First-principles data

Task: estimate the DFT (r2SCAN) result for Pb2Ge(SeO3)4 (P2_1/c, No. 14).
Answer: RMS atomic displacement (Se, a axis, 298 K) 0.086 angstrom, rms displacement of Se along the b axis at 298 K 0.096 angstrom, square root of the c-axis mean-square displacement (MSD) of Se at 298 K 0.089 angstrom, RMS atomic displacement (O, a axis, 298 K) 0.108 angstrom, rms displacement of O along the b axis at 298 K 0.118 angstrom and square root of the c-axis mean-square displacement (MSD) of O at 298 K 0.108 angstrom

Q: What does r2SCAN + SOC give for n-type carriers in Sr6TiO8 (Fm-3m, No. 225)?
A: The thermopower S with 1e+18 carriers/cm³ at 600 K is -758 μV K⁻¹, the thermopower S with 1e+19 carriers/cm³ at 600 K is -560 μV K⁻¹, the thermopower S with 1e+20 carriers/cm³ at 600 K is -364 μV K⁻¹ and the thermopower S with 1e+21 carriers/cm³ at 600 K is -180 μV K⁻¹.

Task: estimate the DFT (r2SCAN) result for potassium tetrafluoroaluminate (P4/mbm, No. 127) (remark: has imaginary modes).
Answer: optical dielectric constant 1.94, refractive index (RI) 1.39, optical birefringence 0.011, reflectance in the transparent region below the gap 0.027, electronic polarizability 4.43 Å³ per formula unit and ωLO,max 768 cm^-1

Task: estimate the DFT (PBEsol) result for YFe4Al8 (I4/mmm, No. 139).
Answer: ρa(300 K) 18 μΩ cm and ρc(300 K) 36 μΩ cm